Calculations on the TiVO4(010) surface (Imm2, no. 44) (7.5 Å thick layer) with LDA+U yield a magnetic moment per atom of 0.16 μB per atom. Calculations on DyAg2In (Fm-3m, no. 225) with r2SCAN meta-GGA yield a magnetic moment per atom of 1.21 μB per atom. Calculations on InNiO3 (R3c, no. 161) with r2SCAN+rVV10 yield a magnetic moment per atom of 0.20 μB per atom. Calculations on a 2D sheet of tolbachite (copper(II) chloride) (2 ML) with DFT-LDA yield a magnetic moment per atom of 0.33 μB per atom. Calculations on Fe3CoB4 (Cm, no. 8) with DFT-LDA yield a magnetic moment per atom of 0.27 μB per atom. With HSE06 hybrid DFT, we obtain for neptunyl fluoride (R-3m, no. 166) a magnetic moment per atom of 0.20 μB per atom. With DFT-LDA, we obtain for the TiNi6Ge6(10-11) surface (P6/mmm, no. 191) (11.3 Å thick layer) a magnetic moment per atom of 0.00 μB per atom. With HSE06 hybrid DFT, we obtain for the CsGdTe4(100) surface (P4/nbm, no. 125) (13.5 Å thick layer) a magnetic moment per atom of 1.17 μB per atom.